Simulation summary

1. hafnon (HfSiO₄), interstitial manganese diffusion, path: the lowest for long-range travel along one line, charge +3: r²SCAN (remark: the supercell may bias an open shell's anisotropy; not checked against measurements) energy barrier to migration with the cell volume changed hydrostatically by -1.5% 0.730 eV, energy barrier to migration with the cell volume changed hydrostatically by +1.5% 0.699 eV, migration energy at -2% biaxial strain in the (001) plane 0.812 eV, migration energy at +2% biaxial strain in the (001) plane 0.618 eV, migration energy at -1% strain under uniaxial stress along [100], most favorable orientation 0.776 eV, migration energy at +1% strain under uniaxial stress along [100], most favorable orientation 0.729 eV